Computed values

We ran rev-vdW-DF2 on the band of the O-H stretch of weakly hydrogen-bonded OH bonded to Si (one mode per cell) at the reacting site before the step O-H* + (O)2MoCl3* → (O)3MoCl2* + HCl (earlier: MoCl5 binds at O-H and loses Cl as HCl, then the grafted group loses Cl as HCl to another O-H) on amorphous SiO2 with a surface OH density of 4.1 nm⁻² (simulation cell of 1.5 nm²) (remark: not checked against measurements; one small patch, and a learned potential made the glass) and found that its infrared intensity (per cell, field normal to the surface) is 50 km/mol.
When the band of the up-and-down vibration of H bonded to three Ru (one mode per cell) at the reacting site before the step Br* + H* → HBr (earlier: HBr dissociates at a bond to H) on bare (0001)-oriented Ru (simulation cell of 1.0 nm²) is calculated with r2SCAN+rVV10 (remark: not checked against measurements), the infrared intensity (per cell, field normal to the surface) is 0.3 km/mol.
We ran PBEsol on the band of the C-H stretch of CH bonded to two C, Ir and Pt (mixed with the symmetric C-H stretch of CH3 bonded to Pt; one mode per cell) at the reacting site after the step Pt(MeCp)Me3 → C9H15Pt* + H* (Pt(MeCp)Me3 dissociates at a C-H bond of the ring's methyl) on Ir(111), with a quarter layer of O in fcc hollows (2×2) (1.0 nm² cell) (remark: not checked against measurements; the product may have lower forms) and found that its infrared intensity (per cell, field normal to the surface) is 1.7 km/mol.
When the band of the symmetric Si-C stretch of CH3 bonded to Si (one mode per cell) at the reacting site after the step O-H* + SiMe2(NMe2)2 → O-SiMe2(NMe2)* + HNMe2 on hydroxylated α-Al2O3(0001) surface with 15.3 bridging OH groups per nm² (simulation cell of 1.4 nm²) is calculated with PBEsol (remark: not checked against measurements; the product may have lower forms), the infrared intensity (per cell, field normal to the surface) is 0.1 km/mol.